Computed values

r²SCAN+rVV10 gives wurtzite ZnS with Cd on 41.7% of the cation sites (stress-free, one quasi-random Zn28Cd20S48 cell, single domain) (remark: not checked against measurements) an e33 of 0.35 C/m2, an e31 of -0.22 C/m2, an e15 of -0.18 C/m2 and an e31,f of -0.36 C/m2.